{"formula": "CaCdCu", "sg": "#129", "xc": "MACE-MPA-0 (machine-learned potential)", "remark": "without LO-TO splitting", "top optical phonon [cm⁻¹]": 150}